| Compound | Symmetry | System | Method | Formation enthalpy [eV] |
|---|---|---|---|---|
| PtGeS | Pca2_1, No. 29 | neutral S-site vacancy (VS), S-rich | HSE06 | 3.4 |
| MgNaSb | P4/nmm, No. 129 | neutral Mg-site vacancy (VMg), Mg-rich | r2SCAN+rVV10 | 2.7 |
| NbAcO4 | I4_1/a, No. 88 | neutral O-site vacancy (VO), O-rich | r2SCAN | 6.3 |
| hexagonal ZrO | - | neutral O-site vacancy (VO), O-rich | r2SCAN | 5.8 |
| HgAg2SiSe2S2 | C2, No. 5 | neutral Ag-site vacancy (VAg), Ag-rich | r2SCAN | 0.5 |
| V4AgO10 | Cm, No. 8 | neutral O-site vacancy (v(O)), O-rich | r2SCAN | 2.3 |
| CaGeSe2 | R-3m, No. 166 | neutral Ge-site vacancy (VGe), Ge-rich | r2SCAN+rVV10 | 1.0 |
| Sr2InGe | P21/m | neutral In vacancy, In-rich | r2SCAN | 1.5 |
| Al4Au4La3 | Immm, No. 71 | neutral Al-site vacancy (VAl), Al-rich | r2SCAN | 1.4 |
| MgNa2SiO4 | Pc, No. 7 | neutral Si-site vacancy (VSi), Si-rich | r2SCAN | 14.3 |
| ordered Mg0.5Zn0.5Ag | Fm-3m, No. 225 | neutral Ag-site vacancy (VAg), Ag-rich | r2SCAN+rVV10 | 0.2 |
| GaNaCs2P2 | Ibam, No. 72 | neutral Ga-site vacancy (VGa), Ga-rich | r2SCAN | 3.8 |
| Ga2Sr3P4 | C2/c, No. 15 | neutral Ga-site vacancy (VGa), Ga-rich | r2SCAN | 3.2 |
| AlPt6Fe5 | Cmmm, No. 65 | neutral Fe-site vacancy (VFe), Fe-rich | r2SCAN | 0.9 |
| Lu2AuZn | Fm-3m | neutral Zn vacancy, Zn-rich | r2SCAN | 1.1 |
| AgCu9 | Pmmm, No. 47 | neutral Cu-site vacancy (VCu), Cu-rich | r2SCAN | 0.8 |